{"formula": "a single Cu adatom on Cu(100) with Sn in a quarter of its top layer", "xc": "RPBE", "remark": "the same calculation in r2SCAN+rVV10 missed its lab check on metal adatoms; the adatom is partly embedded, or the surface buckles under it; the added element's arrangement is assumed", "E_ads (vs. isolated atom, negative = bound) [eV]": -2.234}
{"formula": "Ir adatom on Ru(101̄0)", "xc": "r2SCAN+rVV10", "remark": "this method missed its lab check on metal adatoms; the slab's magnetism may be an artefact", "E_ads (vs. isolated atom, negative = bound) [eV]": -6.755}
{"formula": "single Ru adatom on Mo-substituted W(110) (Mo in 1/4 of the top layer)", "xc": "GGA-PBEsol", "remark": "the same calculation in r2SCAN+rVV10 missed its lab check on metal adatoms; the added element's arrangement is assumed", "E_ads (vs. isolated atom, negative = bound) [eV]": -7.595}
{"formula": "single W adatom on Co-substituted Ta(110) (Co in 1/4 of the top layer)", "xc": "RPBE", "remark": "the same calculation in r2SCAN+rVV10 missed its lab check on metal adatoms; the adatom is metastable, as it's lower once it enters or rearranges the surface; the slab's magnetism may be an artefact; the added element's arrangement is assumed", "E_ads (vs. isolated atom, negative = bound) [eV]": -6.310}
{"formula": "Ta adatom on Mo(110)", "xc": "r2SCAN+rVV10", "remark": "this method missed its lab check on metal adatoms", "E_ads (vs. isolated atom, negative = bound) [eV]": -7.051}
{"formula": "isolated Cu(ads) on biaxially strained Co(0001) (ε = −1.5%, compressive)", "xc": "RPBE", "remark": "the same calculation in r2SCAN+rVV10 missed its lab check on metal adatoms", "E_ads (vs. isolated atom, negative = bound) [eV]": -2.512}